Computed values

gaseous Cu(allyl)2, name: bis(allyl)copper; binary-encounter-Bethe (BEB) theory on G0W0 levels//ωB97X-D3(BJ) (remark: not checked against measurements); total electron impact ionisation cross-section at 50 eV 18.8 Å²; total electron impact ionisation cross-section at 70 eV 20.1 Å²; total electron impact ionisation cross-section at 100 eV 19.9 Å²; total electron impact ionisation cross-section at 200 eV 16.5 Å²; total electron impact ionisation cross-section at 500 eV 10.3 Å²; total electron impact ionisation cross-section at 1000 eV 6.44 Å²
the gas-phase protolysis RhF6 + CH3SH → Rh(CH3S)F5 + HF; PBE0-D3(BJ)//ωB97X-D3(BJ) (remark: the same calculation in ωB97M-V missed its lab check on activation energies; DFT didn't confirm the whole path); relative enthalpy of the transition state at 298 K, quartet path, step 2/2, versus separated reactants -177.6 kJ mol⁻¹
hydroxylated α-cristobalite SiO2(101) (4.9 OH/nm², as single silanols) with 1.2 HF/nm² added, recoil ejection of H2O from the surface, kick along the outward normal to the group H2O as a whole, which has no covalent bonds to the surface and whose H lies 0.12 Å below the highest atom, 1.63 nm² cell at 0 K, one trajectory after a recoil of 0.8522 eV; r2SCAN molecular dynamics (remark: may be off, as the trajectory didn't conserve energy well); sphere-integrated magnetic moment on the H2O fragment after 17.8 fs 0.00 μ_B; sphere-integrated magnetic moment on the H2O fragment after 37.3 fs 0.00 μ_B; sphere-integrated magnetic moment on the H2O fragment after 59.8 fs 0.00 μ_B; sphere-integrated magnetic moment on the H2O fragment after 88.3 fs 0.00 μ_B
InGaZnO4 in the amorphous phase, Zn atom (bonded to 4 O; 3.87 Å from the defect) at an O vacancy holding two H (charge 0; as one H on metal and a hydroxyl; the missing O was bonded to 3 In; nearest metals In at 2.0 Å, In at 2.2 Å, In at 2.3 Å, Zn at 3.0 Å and In at 3.2 Å); r²SCAN (remark: not checked against measurements; a learned potential made the glass; includes a lasting rearrangement of the glass; with the core hole its sign may differ); ΔEB(Zn 1s, initial state) with respect to the pristine-film Zn average 0.16 eV; Zn 1s BE shift (initial state only, same atom, defective minus pristine) 0.11 eV
amorphous oxide of Ga and Zn in the atomic ratio 1:5, Zn atom (bonded to 4 O; 3.86 Å from the defect) at an O vacancy holding two H (charge +2; as one H on metal and a hydroxyl; the missing O was bonded to 4 Zn; nearest metals Zn at 1.9 Å, Zn at 1.9 Å, Zn at 2.3 Å, Zn at 2.9 Å and Zn at 3.1 Å); LAK on r2SCAN geometries (remark: such values missed their lab check; a learned potential made the glass); ⁶⁷Zn NQCC (C_Q) 21.0 MHz
an extra H atom in amorphous Ru72B28, mean over cells, no tunneling; PBEsol + harmonic transition-state theory on rescaled r2SCAN geometries and vibrations (remark: the same calculation in r2SCAN missed its lab check on diffusion barriers; for H in metallic glasses such barriers are mostly above the measured ones; a learned potential made the glass; may be off by several orders of magnitude); log₁₀ D (D in m²/s) at 25 °C -20.6; log₁₀ D (D in m²/s) at 100 °C -17.8; log₁₀ D (D in m²/s) at 400 °C -12.8
reaction Rh(CH2CHCH2)(CO)2* → Rh(CO)2* + CH2CHCH2* on Si-terminated MnP-type RhSi(011) (axes b < a < c) precovered with 7.6 I per nm², 1.58 nm² cell; harmonic transition-state theory on r2SCAN+rVV10//rev-vdW-DF2 (remark: the same calculation in rev-vdW-DF2 missed its lab check on clean surfaces' barriers; an adsorbed state may be short-lived; the surface itself rearranges; the layer rearranges into a higher form than its reference, and a lower one may exist; only an estimate, as no saddle converged; may be too fast, as any rise to the separated fragments isn't counted); log10 of the forward rate coefficient in s⁻¹ at 200 °C -19.4; log10 of the forward rate coefficient in s⁻¹ at 300 °C -14.3; log10 of the forward rate coefficient in s⁻¹ at 400 °C -10.7
GaSb (F-43m) at a substitutional Zn doping level of 5.5×10²⁰ cm⁻³ (Ga-site dopant fraction x = 3.12%), periodic array of neutral dopants, at the undoped r2SCAN+rVV10 lattice, no spin-orbit coupling; TASK on r2SCAN geometries (remark: not checked against measurements); number of free holes per dopant atom 1
bimolecular gas-phase abstraction step Cl + Nb(CH3)3Cl2 → Nb(CH2)(CH3)2Cl2 + HCl; r2SCAN-D4//ωB97X-D3(BJ) (remark: the same calculation in ωB97M-V missed its lab check on transition metals' reaction enthalpies; a species has a lower, rearranged form); molar reaction enthalpy ΔrH at T = 298 K -42.3 kJ mol⁻¹
metal-insulator-metal stack of monoclinic (010) HfO2 with (001) TiN electrodes, O atom (bonded to 1 Mg at 2.05 Å and 3 Hf at 2.11 to 2.19 Å; bonded to the added Mg; 4.3 Å into the monoclinic HfO2(010) from the electrode's outer plane) at Mg on Hf's site (3.2 Å into the monoclinic HfO2(010) from the electrode's outer plane) in a stack; PBEsol ΔSCF on r2SCAN geometries (remark: atoms' shifts narrowly missed their lab check; one small model of the interface; the stack has a lower, rebuilt form); defect-induced shift in the O 1s binding energy of the same atom -0.26 eV; O 1s initial-state shift referenced to the same atom without the defect -0.42 eV; ΔEB^final(O 1s), screening term only, vs. the same atom without the defect 0.16 eV
bare Ag(111) substrate, ordered monolayer of the amine C10H6F17N (R-NH2 → RNH2*, R = 1H,1H,2H,2H-perfluorodecyl), 2.32 molecules per nm², 1 per cell; rev-vdW-DF2 (remark: this kind of calculation missed its lab check; such changes were mostly too negative); work function change upon coating -0.94 eV
diplatinum silicide (Pt2Si) (space group I4/mmm, tetragonal), free-standing wire, 0.45 nm across and running along [001],, 6 atoms per repeat, as Pt4Si2; r²SCAN (remark: partly reconstructed from the ideal cut); average relaxation-induced bond strain with respect to the ideal as-cut geometry -2.5 %; greatest width of the nanowire between atomic centres 3.4 Å
interstitial Ag in amorphous LaAlO3, charge -1, mean over cells' lowest sites; r²SCAN (remark: this method missed its lab check; a learned potential made the glass); nearest-neighbor distance of Ag 2.42 Å
Ta-site P in amorphous Ta4N, mean over sites; r²SCAN (remark: not checked against measurements; a learned potential made the glass; some hops differ from the host atom's; some hops don't start from their lowest state; sites were chosen for an easy hop of the host's atom); dopant–vacancy pair binding energy, adjacent Ta vacancy, positive if attractive -0.51 eV
the gas-phase protolysis Hf(NH2)3I + NH3 → Hf(NH2)4 + HI; PW6B95-D3(BJ)//ωB97X-D3(BJ) (remark: the same calculation in ωB97M-V missed its lab check on transition metals' reaction enthalpies); molar reaction enthalpy ΔrH at T = 298 K 102.5 kJ mol⁻¹
titanium carbide (TiC) (space group Fm-3m, cubic), Sn interstitial (Sn(i)); PBEsol on r2SCAN geometries (remark: not checked against measurements; it pushes an atom of C off its site); solution energy of Sn relative to bulk Sn 9.05 eV